When an In atom (neighbours O at 1.98, 2.05, 2.11 and 2.20 Å; nearest metal Zn at 3.26 Å; 2.74 Å from the defect) at interstitial H (charge 0; as H on metal; nearest metals Zn at 1.8 Å, In at 2.7 Å, In at 3.0 Å, Zn at 3.4 Å and Zn at 3.5 Å) in low-density a-InGaZnO4 (ρ = 5.24 g/cm³) is calculated with HSE06 on r2SCAN geometries (remark: a learned potential made the glass; this form is never the stable one in HSE06), the s-projected atomic spin population (PAW sphere) is -0.003 electrons, the on-site p spin magnetisation within the PAW radius is -0.003 electrons and the net spin of d character in the atom's projector augmented-wave sphere is 0.000 electrons.

We ran PBEsol on HSE06 geometries on a F interstitial defect adjacent to a F interstitial defect (F_i–F_i) in quartz (SiO2) (space group #154) (charge -1, spin 1/2, about C1 symmetry, nucleus: Si with 2 F at 1.66 to 1.70 Å and 4 O at 1.68 to 1.85 Å, 1.85 Å from the atom with the most spin) (remark: this charge is never the stable one; HSE06, which gave the structure, may spread the hole too far) and found that its spin density integrated over the atom's Voronoi cell is -0.008 electrons.